DFT results

Q: What does DFT-r2SCAN give for a Pt_La center in A-La2O3?
A: The Bader charge of the Pt atom (defect charge +6) is 2.01 e, the Bader charge of the Pt atom (defect charge +5) is 1.91 e, the Bader charge of the Pt atom (defect charge +4) is 1.74 e, the Bader charge of the Pt atom (defect charge +2) is 1.73 e, the Bader charge of the Pt atom (defect charge +1) is 1.49 e and the Bader charge of the Pt atom (defect charge -1) is 0.74 e.

Q: What does DFT-r2SCAN give for a Pt_B center in Al7BN8 (space group Cm, No. 8) (ordered alloy)?
A: The Bader charge of the Pt atom (defect charge +3) is 1.20 e, the Bader charge of the Pt atom (defect charge +2) is 1.05 e, the Bader charge of the Pt atom (defect charge +1) is 0.88 e, the Bader charge of the Pt atom (defect charge -2) is -0.06 e and the Bader charge of the Pt atom (defect charge -3) is -0.61 e.